First-principles data

crystal & space group & system & method & remark & result \\
\hline
tetragonal N2Sr & I4/mmm, tetragonal & - & r²SCAN+rVV10 & - & formation energy -0.73 eV per atom \\
Ra3Ga2O5Br2 & I4/mmm & (001) surface & HSE06, with the vacuum from r²SCAN+rVV10 & - & ionisation energy by HSE06 7.73 eV; electron affinity by HSE06 at the most stable face 5.54 eV \\
orthorhombic Cs3Cu2I5 & Pnma, orthorhombic & - & r²SCAN+rVV10 & - & formation energy -1.16 eV per atom \\
rhombohedral GeO6Rb2Te & R3, rhombohedral & gap: HSE06, wavelength: 589, thickness: 500 & HSE06 (with PBE's spin-orbit coupling added) & - & calculated excess of the least direct gap over the band gap with spin-orbit coupling 0.17 eV \\
rhombohedral KS2Y & R-3m, rhombohedral & - & HSE & - & calculated least direct gap 4.07 eV \\
orthorhombic AcGa2Ru & Cmcm, orthorhombic & - & r²SCAN & - & net magnetic moment 0.00 μB per atom \\
orthorhombic Al2Cs2O10Si3 & Fdd2, orthorhombic & - & r²SCAN & - & density 3.35 g/cm³; energy above competing phases 12 meV/atom; cohesive energy 6.04 eV/atom \\
orthorhombic AgInS2 & - & - & r²SCAN & - & formation energy -0.57 eV per atom \\
CuScO2–CuGaO2 alloy (30% CuGaO2) doped with Mg to 10^20.5 cm⁻³, grown at 450 °C, anion share 1, copper share 0.5 and a hydrogen partial pressure of 10^−0.5 bar, with a post-growth anneal at 450 °C & - & - & VASP (PBEsol with hybrid band edges) & hydrogen from H2 or its compound with the anion, whichever gives it the lower chemical potential & acceptor level 0.315 eV \\
(001) tetragonal Al3GeLa surface & P4/mmm, tetragonal & - & GGA-PBE & - & surface energy 0.67 J/m² \\
F-Si(O)(O)-O-Si-Br dimer structure at +0.5% strain & - & - & Quantum ESPRESSO (PBE, equivalent core) & - & O 1s shift -0.04 eV; Si 2p shift of the right atom 1.62 eV \\
Ba3AlSnF5 & R3m & element: F, temperature: 800, vacancies: 0 & PET-MAD, by classical dynamics & the mean slope of a curved Arrhenius plot & activation energy of F's diffusion in the perfect crystal, in dynamics under a universal potential 0.40 eV \\